Calculated properties

According to r²SCAN, cesium strontium fluoride (Pm-3m) has a net magnetic moment μ of 0.00 μB/atom.

According to r²SCAN+rVV10, titanium triselenide (P2_1/m) has a net magnetic moment μ of 0.00 μB/atom.

According to r²SCAN, Th3Si2 (P4/mbm) has a net magnetic moment μ of 0.00 μB/atom.

According to r²SCAN, BaLa2PtO5 (P4/mbm) has a net magnetic moment μ of 0.00 μB/atom.

At the HSE06+D3 level, Tl2BeSe2 (Ibam) shows a net magnetic moment μ of 0.00 μB/atom.

At the r²SCAN level, RbLaS2 (R-3m) shows a net magnetic moment μ of 0.00 μB/atom.

According to r²SCAN, Ca3Be2As2S2 (R-3m) has a net magnetic moment μ of 0.00 μB/atom.

At the r²SCAN+rVV10 level, Sc4C2PI (P-6m2) shows a net magnetic moment μ of 0.00 μB/atom.

According to r²SCAN+rVV10, NiInAsO6 (P-31c) has a net magnetic moment μ of 0.00 μB/atom.

At the PBE level, WIr3 (Pm-3m) shows a net magnetic moment μ of 0.00 μB/atom.

According to r²SCAN, LaNi2Bi2 (P4/nmm) has a net magnetic moment μ of 0.00 μB/atom.

At the r²SCAN+rVV10 level, GaZrSe (I4/mmm) shows a net magnetic moment μ of 0.00 μB/atom.

At the r²SCAN level, LaOSe (Cmce) shows a net magnetic moment μ of 0.00 μB/atom.

According to r²SCAN+rVV10, beryllium telluride (F-43m) has a net magnetic moment μ of 0.00 μB/atom.

According to HSE06, ScAlCO (R-3m) has a net magnetic moment μ of 0.00 μB/atom.

According to r²SCAN+rVV10, B1 rubidium chloride has a net magnetic moment μ of 0.00 μB/atom.

According to r²SCAN, ZrTi2Ga (Amm2) (remark: the magnetic order is undecided) has a net magnetic moment μ of 0.17 μB/atom.

At the r²SCAN level, SrIr2Al4 (I4/mcm) shows a net magnetic moment μ of 0.00 μB/atom.

At the r²SCAN+rVV10 level, AcInTe2 (Fm-3m) shows a net magnetic moment μ of 0.00 μB/atom.

According to r²SCAN, VCoNi2 (Ama2) has a net magnetic moment μ of 0.00 μB/atom.

At the r²SCAN level, MoSBr (F-43m) shows a net magnetic moment μ of 0.00 μB/atom.

At the PBE level, ordered Ba0.5Ca0.5Sn (Pmmn) shows a net magnetic moment μ of 0.00 μB/atom.

According to r²SCAN, gadolinium oxychloride (P4/nmm) has a net magnetic moment μ of 0.00 μB/atom.

According to r²SCAN, RbBaF3 (P4/nmm) has a net magnetic moment μ of 0.00 μB/atom.

According to r²SCAN, Zr2Ga3 (Fdd2) has a net magnetic moment μ of 0.00 μB/atom.

According to r²SCAN+rVV10, BaSrAlGe (P3m1) has a net magnetic moment μ of 0.00 μB/atom.

At the r²SCAN+U+rVV10 level, chromium oxybromide (Pmmn) (remark: the magnetic order is undecided) shows a net magnetic moment μ of 1.00 μB/atom.

According to r²SCAN, anatase-type tin dioxide (I4_1/amd) has a net magnetic moment μ of 0.00 μB/atom.

According to PBE, Nd2NiAs2 (P-4m2) (remark: 4f moments left out) has a net magnetic moment μ of 0.00 μB/atom.

According to r²SCAN, LuCuAs2 (P4/nmm) has a net magnetic moment μ of 0.00 μB/atom.

According to r²SCAN, SrNdThAl6 (P6mm) (remark: 4f moments left out) has a net magnetic moment μ of 0.00 μB/atom.

At the r²SCAN+rVV10 level, CdI2-type nickel ditelluride shows a net magnetic moment μ of 0.00 μB/atom.